reaction [Ce(SO₄)(H₂O)₇]²⁺ + H₂O = [Ce(SO₄)(OH)(H₂O)₇]⁺ + H⁺ in water, ligand, in any protonation state: sulfate by ωB97M-V/SMD//B3LYP-D4 with no outer waters and a literature proton hydration energy (remark: this method missed its lab check; the method's mean absolute error on like measurements is 4.1 log units) → pKa at 25 °C -3.2, standard Gibbs energy of reaction at 25 °C -18.5 kJ/mol
the aqueous equilibrium [Ag(C2H3O2)(H2O)2] ⇌ [Ag(C2H3O2)(OH)]⁻ + H2O + H⁺, ligand, in any protonation state: acetate by DLPNO-CCSD(T)/CBS//B3LYP-D4 plus ωB97M-V/SMD solvation with no outer waters and a literature proton hydration energy (remark: the same calculation in ωB97M-V/SMD missed its lab check; the method's mean absolute error on like measurements is 4.4 log units) → pKa at 25 °C 10.1
formation of the [Zr(C₂H₃O₂)₂(OH)₃]⁻ anion by H⁺ release from aqueous [Zr(C₂H₃O₂)₂(OH)₂(H₂O)], ligand, in any protonation state: acetate by PBE0-D3(BJ)/SMD//B3LYP-D4 with no outer waters and a literature proton hydration energy (remark: the same calculation in ωB97M-V/SMD missed its lab check; the method's mean absolute error on like measurements is 4.1 log units) → pKa at 25 °C 7.3
acid ionization of [Ce(H₃SiO₄)(H₂O)₇]³⁺ in water to H⁺ and the conjugate base [Ce(H₃SiO₄)(OH)(H₂O)₆]²⁺, ligand, in any protonation state: silicate by ωB97M-V/C-PCM//B3LYP-D4 with no outer waters and a literature proton hydration energy (remark: the same calculation in ωB97M-V/SMD missed its lab check) → pKa at 25 °C -12.4
reaction [Pt(C₂HO₄)(H₂O)₃]⁺ ⇌ [Pt(C₂O₄)(H₂O)₂] + H₂O + H⁺ in aqueous solution, ligand, in any protonation state: oxalate by PBE0-D3(BJ)/SMD//B3LYP-D4 with 12 explicit outer waters (remark: the same calculation in ωB97M-V/SMD missed its lab check; the method's mean absolute error on like measurements is 2.2 log units) → pKa at 25 °C -5.2
the aqueous equilibrium [Ru(C2H3O2)(H2O)5]⁺ ⇌ [Ru(C2H3O2)(OH)(H2O)4] + H⁺, ligand, in any protonation state: acetate by ωB97M-V/C-PCM//B3LYP-D4 with no outer waters and a literature proton hydration energy (remark: the same calculation in ωB97M-V/SMD missed its lab check) → pKa at 25 °C 11.4
ionization of neutral Cd(C₃H₂O₄)(H₂O)₆ in water yielding the Cd(C₃H₂O₄)(OH)(H₂O)₃⁻ anion, H⁺ and 2 H₂O, ligand, in any protonation state: malonate by r2SCAN-D4/SMD//B3LYP-D4 with no outer waters and a literature proton hydration energy (remark: the same calculation in ωB97M-V/SMD missed its lab check; the method's mean absolute error on like measurements is 4.0 log units) → pKa at 25 °C 11.2
loss of H⁺ from [Ce(C₂H₆O₇P₂)(H₂O)₆]⁺ to give [Ce(C₂H₅O₇P₂)(H₂O)₆] in water, ligand, in any protonation state: 1-hydroxyethane-1,1-diphosphonate by ωB97M-V/SMD//B3LYP-D4 with 12 explicit outer waters (remark: this method missed its lab check; the method's mean absolute error on like measurements is 1.6 log units) → pKa at 25 °C 7.3, standard Gibbs energy of reaction at 25 °C 41.9 kJ/mol
the aqueous equilibrium [Pd(C2H7NO)(H2O)2]²⁺ ⇌ [Pd(C2H6NO)(H2O)2]⁺ + H⁺, ligand, in any protonation state: ethanolamine by DLPNO-CCSD(T)/CBS//B3LYP-D4 plus ωB97M-V/SMD solvation with no outer waters and a literature proton hydration energy (remark: the same calculation in ωB97M-V/SMD missed its lab check; the method's mean absolute error on like measurements is 4.4 log units) → pKa at 25 °C -0.3
acid dissociation [Sc(H₂PO₄)(H₂O)₅]²⁺ ⇌ [Sc(HPO₄)(H₂O)₅]⁺ + H⁺ in water, ligand, in any protonation state: phosphate by PBE0-D3(BJ)/SMD//B3LYP-D4 with 12 explicit outer waters (remark: the same calculation in ωB97M-V/SMD missed its lab check; the method's mean absolute error on like measurements is 2.2 log units) → pKa at 25 °C 2.4
reaction [Bi(C₆H₆O₇)(H₂O)₅]⁺ ⇌ [Bi(C₆H₅O₇)(H₂O)₄] + H₂O + H⁺ in aqueous solution, ligand, in any protonation state: citrate by r2SCAN-D4/SMD//B3LYP-D4 with 12 explicit outer waters (remark: the same calculation in ωB97M-V/SMD missed its lab check; the method's mean absolute error on like measurements is 2.6 log units) → pKa at 25 °C -1.3
loss of H⁺ from [Ru(CH₂N₅)(H₂O)₅]⁺ to give [Ru(CH₂N₅)(OH)(H₂O)₄] in water, ligand, in any protonation state: 5-aminotetrazolate by ωB97M-V/C-PCM//B3LYP-D4 with no outer waters and a literature proton hydration energy (remark: the same calculation in ωB97M-V/SMD missed its lab check) → pKa at 25 °C 10.3
acid dissociation [Pt(C₂H₈N₂)(H₂O)₂]²⁺ ⇌ [Pt(C₂H₈N₂)(OH)(H₂O)]⁺ + H⁺ in water, ligand, in any protonation state: ethylenediamine by ωB97M-V/C-PCM//B3LYP-D4 with no outer waters and a literature proton hydration energy (remark: the same calculation in ωB97M-V/SMD missed its lab check) → pKa at 25 °C -0.7
formation of the [ScF₃(OH)(H₂O)₂]⁻ anion by H⁺ release from aqueous [ScF₃(H₂O)₃] by PBE0-D3(BJ)/SMD//B3LYP-D4 with 12 explicit outer waters (remark: the same calculation in ωB97M-V/SMD missed its lab check; the method's mean absolute error on like measurements is 2.2 log units) → pKa at 25 °C 6.0
aqueous speciation reaction [Ba(C₆H₄O₂)(H₂O)₆] + H₂O = [Ba(C₆H₄O₂)(OH)(H₂O)₆]^- + H^+, ligand, in any protonation state: catecholate by r2SCAN-D4/SMD//B3LYP-D4 with no outer waters and a literature proton hydration energy (remark: the same calculation in ωB97M-V/SMD missed its lab check; the method's mean absolute error on like measurements is 4.0 log units) → pKa at 25 °C 16.4
aqueous dissociation ([Hf(C₂O₄)(H₂O)₆]^2+ = [Hf(C₂O₄)(OH)(H₂O)₄]^+ + H₂O + H^+), ligand, in any protonation state: oxalate by PBE0-D3(BJ)/SMD//B3LYP-D4 with no outer waters and a literature proton hydration energy (remark: the same calculation in ωB97M-V/SMD missed its lab check; the method's mean absolute error on like measurements is 4.1 log units) → pKa at 25 °C -3.9